DFT-LDA gives tetragonal LiCuH in No. 123 (lattice fixed to that of LiPdH) a density of states within about 0.2 eV of the Fermi level of 0.233 states/eV per atom and a mean Fermi velocity of 8.620 10⁵ m/s.
DFT-LDA predicts that tetragonal BaVNiAs2 in No. 119 has a density of states within about 0.2 eV of the Fermi level of 0.531 states/eV per atom, a spin polarisation near the Fermi level of 63.01 % and a largest spin moment on one atom of 1.027 μB.
r2SCAN meta-GGA gives orthorhombic MoIrSi in No. 74 (lattice fixed to that of MoIrAl) a density of states within about 0.2 eV of the Fermi level of 0.536 states/eV per atom, a Drude plasma energy (mean over directions) of 4.546 eV and a resistivity times mean free path, ρλ (mean over directions) of 11.68 10⁻¹⁶ Ω m².
r2SCAN meta-GGA predicts that MgY3O in Pmmm has a density of states within about 0.2 eV of the Fermi level of 0.740 states/eV per atom, a Drude plasma energy (mean over directions) of 3.454 eV and a resistivity times mean free path, ρλ (mean over directions) of 16.46 10⁻¹⁶ Ω m².
r2SCAN meta-GGA predicts that InYAl in P63/mmc has a density of states within about 0.2 eV of the Fermi level of 0.386 states/eV per atom.
revTPSS predicts that rutile-type tungsten(IV) oxide has a density of states within about 0.2 eV of the Fermi level of 0.244 states/eV per atom.
DFT (PBEsol) predicts that orthorhombic SnSi3 in No. 51 (-3% [001] uniaxial strain) has a density of states within about 0.2 eV of the Fermi level of 0.130 states/eV per atom, an energy relative to the unstrained cell of 4.855 meV/atom and a uniaxial stress, positive in tension of -2.233 GPa.
HSE06 hybrid DFT gives PbSiCSn in P3m1 a density of states within about 0.2 eV of the Fermi level of 0.259 states/eV per atom and a mean Fermi velocity of 8.966 10⁵ m/s.
HSEsol gives tetragonal MnCu8 in No. 139 (remark: not the ground state) a density of states within about 0.2 eV of the Fermi level of 0.252 states/eV per atom, a spin polarisation near the Fermi level of -7.43 % and a largest spin moment on one atom of 4.321 μB.
r2SCAN+SOC gives orthorhombic TiTaSi4 in No. 22 a density of states within about 0.2 eV of the Fermi level of 0.247 states/eV per atom.
HSE06 hybrid DFT gives Sr2HfZrP4 in P2/m a density of states within about 0.2 eV of the Fermi level of 0.059 states/eV per atom.
DFT (PBEsol) gives Sc3Ir2In in P4/mmm a density of states within about 0.2 eV of the Fermi level of 0.402 states/eV per atom, a shear modulus (Hill average) of 51.68 GPa, a Young's modulus (Hill average) of 133.8 GPa, an elastic constant C11 of 231.9 GPa, an elastic constant C12 of 62.80 GPa and an elastic constant C13 of 94.10 GPa.